When gaseous SbCl2(NiPr2)⁻ (doublet, anion of: dichloro(diisopropylamido)antimony) is calculated with ωB97X-D3(BJ), the central atom–ligand distance d(Sb–Cl) is 2.649 Å, the Sb–N distance is 2.015 Å, the Cl–Sb–Cl angle is 175 deg and the Cl–Sb–N angle is 92 deg.